DFT results

* CoFe2Rh6Zr3 [#12]: r2SCAN (remark: not the ground state) computed band gap 0.00 eV
* Nb7Pt [P4/mmm]: r2SCAN+SOC volume 17.6 Å³ per atom
* ZnSiN2 [R-3m]: TASK hole mass (harmonic mean over directions) 0.625 m_e
* In2Al5P3As4 [R3m], -1.5% uniaxial strain along [0001]: GFN1-xTB (tight binding) volume 22.6 Å³ per atom
* LiNaO4Pd3 [#44]: MS1 formation energy -1.02 eV per atom
* Al3InP2Sb2 [#156]: r2SCAN+D3(BJ)-ATM formation energy -0.33 eV per atom
* AlSi2Zr2 [#71]: PBEsol longitudinal speed of sound in a polycrystal 6.974 km/s, transverse speed of sound in a polycrystal 4.033 km/s, elastic Debye temperature 519.5 K
* Ba2MgO3 [Immm]: HSE06 (remark: doubtful: two programs disagree under PBEsol) lattice constant a 3.465 Å, lattice constant b 5.216 Å, mean distance from the Mg site to its 6 nearest neighbours 2.371 Å